Crystal  Space group  Method  Formation energy per atom [eV atom⁻¹]
Co2Pd  P-3m1  r2SCAN meta-GGA  0.1